| Formula | Space group | Case | Method | Remark | Result |
|---|---|---|---|---|---|
| antimony telluride | #166 | tetradymite structure, tensile strain along [101̄0], remaining stress components zero | r2SCAN+rVV10 | past the first instability in r2SCAN+rVV10 | gap between the layers (at 7.5% tensile strain) 2.789 Å; gap between the layers (at 10% tensile strain) 2.700 Å; gap between the layers (at 11.2% tensile strain) 2.662 Å; gap between the layers (at 12.5% tensile strain) 2.618 Å; gap between the layers (at 15% tensile strain) 2.544 Å; gap between the layers (at 17.5% tensile strain) 2.473 Å |
| tungsten disulfide | #194 | 2H structure, (0001)[11̄00] shear strain applied, other strain components free to relax | r2SCAN+rVV10 | - | gap between the layers (at 0% shear strain) 3.117 Å; gap between the layers (at 1.4% shear strain) 3.119 Å; gap between the layers (at 2.4% shear strain) 3.127 Å; gap between the layers (at 3% shear strain) 3.133 Å; gap between the layers (at 3.5% shear strain) 3.135 Å; gap between the layers (at 4.4% shear strain) 3.152 Å |
| P | Cmce | black-phosphorus-type structure, axes a < c < b, in tension along [100], other stresses relaxed | r2SCAN+rVV10 | - | gap between the layers (at 12.5% tensile strain) 3.001 Å; gap between the layers (at 15% tensile strain) 2.967 Å; gap between the layers (at 17.5% tensile strain) 2.952 Å; gap between the layers (at 20% tensile strain) 2.934 Å |